Simulation summary

At the PET-OMat-S (machine-learned potential) level, lanthanum copper nickel oxide (La4CuNiO8) [Cmmm] shows an excess enthalpy over a mechanical mixture of I4/mmm La2CuO4 and I4/mmm La2NiO4 of 10.39 meV atom⁻¹.